First-principles data

| crystal | symmetry | method | elastic constant C44 [GPa] |
|---|---|---|---|
| In3GaSe4 | P3m1 | PET-OMAD-S+D3(BJ) (machine-learned potential) | 8.86 |